Calculated properties

rev-vdW-DF2 gives Pd_ad on free-standing ML 2H-MoSe2 (remark: not checked against measurements) a binding energy of the free neutral atom to the sheet (positive if bound) of 2.18 eV.

r2SCAN+rVV10 gives single S adatom on a freestanding 1T-SnS2 monolayer (remark: not checked against measurements) a binding energy of the free neutral atom to the sheet (positive if bound) of 2.12 eV.

rev-vdW-DF2 predicts that interstitial chromium within the layer of free-standing single-layer 2H-WS2 (remark: the same atoms are lower as another defect; its spin or shape changed in this method; not checked against measurements) has a binding energy of the free neutral atom to the sheet (positive if bound) of -0.14 eV.

rev-vdW-DF2 gives the S adatom on freestanding 1L-MoS2 (2H, biaxial strain ε = +4%) (remark: not checked against measurements) a binding energy of the free neutral atom to the sheet (positive if bound) of 2.18 eV.

r2SCAN+rVV10 predicts that interstitial carbon within the layer of free-standing single-layer 2H-WSe2 (remark: the same atoms are lower as another defect; not checked against measurements) has a binding energy of the free neutral atom to the sheet (positive if bound) of 4.01 eV.

r2SCAN+rVV10 predicts that single F adatom on a freestanding 1T-HfS2 monolayer (remark: depends on the cell's size; not checked against measurements) has a binding energy of the free neutral atom to the sheet (positive if bound) of 2.49 eV.

HSE gives F adatom, Se side, on free-standing monolayer Janus 2H-MoSSe (remark: not checked against measurements) a binding energy of the free neutral atom to the sheet (positive if bound) of 1.20 eV.

r2SCAN+rVV10 predicts that single Al adatom on a freestanding 1T-ZrS2 monolayer (remark: depends on the cell's size; not checked against measurements) has a binding energy of the free neutral atom to the sheet (positive if bound) of 2.71 eV.